compound  space group  method  result
Cu$_2$HfZn  Fm-3m  LDA  elastic constant C44 76.59 GPa; Poisson's ratio (Hill average) 0.361; longitudinal speed of sound in a polycrystal 4.494 km/s; transverse speed of sound in a polycrystal 2.094 km/s; elastic Debye temperature 294.0 K
Ti4AuSiN2  P-6m2  PET-OMat-S (machine-learned potential)  elastic constant C44 91.77 GPa; Poisson's ratio (Hill average) 0.283; longitudinal speed of sound in a polycrystal 6.336 km/s; transverse speed of sound in a polycrystal 3.484 km/s; elastic Debye temperature 492.0 K
AgGa$_4$Ru$_2$  I4/mmm  PET-OMat-S (machine-learned potential)  elastic constant C44 57.41 GPa; Poisson's ratio (Hill average) 0.358
Y3GaAl2N6  P3m1  MACE-MPA-0 (machine-learned potential)  elastic constant C44 17.94 GPa; Poisson's ratio (Hill average) 0.390; longitudinal speed of sound in a polycrystal 5.958 km/s; transverse speed of sound in a polycrystal 2.526 km/s; elastic Debye temperature 347.7 K
MnCo2FeN  P4/mmm  PET-OMat-S (machine-learned potential)  elastic constant C44 63.35 GPa; Poisson's ratio (Hill average) 0.303; longitudinal speed of sound in a polycrystal 6.097 km/s; transverse speed of sound in a polycrystal 3.239 km/s; elastic Debye temperature 492.6 K
AgBaGeNaSe$_4$  I-4  SevenNet-0 (machine-learned potential)  elastic constant C44 8.59 GPa; Poisson's ratio (Hill average) 0.361; longitudinal speed of sound in a polycrystal 2.919 km/s; transverse speed of sound in a polycrystal 1.363 km/s; elastic Debye temperature 149.4 K
BeS$_4$Zn$_3$  P3m1  PET-OMAD-S+D3(BJ) (machine-learned potential)  elastic constant C44 32.57 GPa; Poisson's ratio (Hill average) 0.308; longitudinal speed of sound in a polycrystal 5.852 km/s; transverse speed of sound in a polycrystal 3.081 km/s; elastic Debye temperature 395.2 K
MnFeAl2  P4/mmm  MACE-MPA-0 (machine-learned potential)  elastic constant C44 133.1 GPa; Poisson's ratio (Hill average) 0.251; longitudinal speed of sound in a polycrystal 6.338 km/s; transverse speed of sound in a polycrystal 3.654 km/s; elastic Debye temperature 521.3 K
Cu3Ir  I4/mmm  PET-MAD-S 1.6 (machine-learned potential)  elastic constant C44 105.9 GPa; Poisson's ratio (Hill average) 0.341; longitudinal speed of sound in a polycrystal 4.657 km/s; transverse speed of sound in a polycrystal 2.288 km/s; elastic Debye temperature 331.6 K
Cd4MgSTe4  R3m  PET-MAD-S 1.6+D3(BJ) (machine-learned potential)  elastic constant C44 10.25 GPa; Poisson's ratio (Hill average) 0.364; longitudinal speed of sound in a polycrystal 3.344 km/s; transverse speed of sound in a polycrystal 1.545 km/s; elastic Debye temperature 162.9 K
BaGe$_2$Mg$_4$Si  P4/mmm  HSE06  elastic constant C44 46.89 GPa; Poisson's ratio (Hill average) 0.167; longitudinal speed of sound in a polycrystal 5.547 km/s; transverse speed of sound in a polycrystal 3.506 km/s; elastic Debye temperature 402.3 K
Zr3CuAl3Sn2  P-62m  PBEsol  elastic constant C44 85.54 GPa; Poisson's ratio (Hill average) 0.272; longitudinal speed of sound in a polycrystal 5.474 km/s; transverse speed of sound in a polycrystal 3.064 km/s; elastic Debye temperature 382.9 K